Calculated properties

DFT (r2SCAN) predicts that the substitutional Ti-S pair (both on Cu sites) in Cu (space group Fm-3m) (108-site supercell, pair separation 2.40 Å, lattice-site separation 2.53 Å, 4 common host neighbors) (remark: this method missed its lab check on indium's pairs in Cu and Ag) has a binding energy of the complex (positive if association is favoured) of 0.359 eV.